ωB97M-V//ωB97X-D3(BJ) run on the gas-phase dissociative electron attachment e⁻ + Sn(OH)4 → Sn(OH)3⁻ + OH (remark: not checked against measurements) finished: thermochemical threshold energy at 0 K = 0.74 eV